Calculations on the reaction O-H* + Mo(PhEt)2 → O-Mo(PhEt)(PhEt·H)* (Mo(PhEt)2 = bis(ethylbenzene)molybdenum) at a full inhibitor layer of acetic acid (bound by AcOH + OH* → C2H3O2* + H2O; 3.4 per nm²), less one molecule per cell, on OH-terminated amorphous SiO$_{2}$ (4.1 OH nm⁻²) (surface cell area 1.45 nm², p = 10 Pa) with transition-state theory on r2SCAN+rVV10 (remark: not checked against measurements; a structure isn't fully relaxed; an unconfirmed saddle; one patch of a glass that a learned potential made; the product can fall back, so it assumes a further step that takes 1 s; the slab has a lower form; with estimated vibrations) yield a log10 of the net rate per site in s⁻¹, ignoring competing reactions (150 °C) of -24.9, a log10 of the net rate per site in s⁻¹, ignoring competing reactions (250 °C) of -23.1 and a log10 of the net rate per site in s⁻¹, ignoring competing reactions (350 °C) of -21.9.